Simulation summary

Mg₂Sc₂Pt₃ [#166] by r2SCAN → V/N 18.5 Å³/atom
ordered Ba₂Zn₀.₇₅Hg₀.₂₅O₃ [#1] by HSE06 → V/N 18.0 Å³/atom